K5Cl3Br2 in R-3m; DFT (PBEsol); energy of formation: -1.93 eV/atom
Ni3Co in P63/mmc; MEAM (force field); volume: 11.0 Å³/atom
SnHfSrBaO6 in Pmmm, -1.6% [010] uniaxial strain; DFT (PBE) (remark: doubtful); hole mass (harmonic mean over directions): 1.197 m_e
AlYScN3 in Imm2; DFT (PBE); theoretical band gap: 0.58 eV